Simulation summary

When a film with its surfaces parallel to the (101) planes of Sr2YCu3O6 (roughly 11 angstroms thick, using the ordered phase's crystallographic axes, outermost copper atoms replaced by gold) is calculated with HSE06 (remark: doubtful), the work function Φ is 4.99 eV.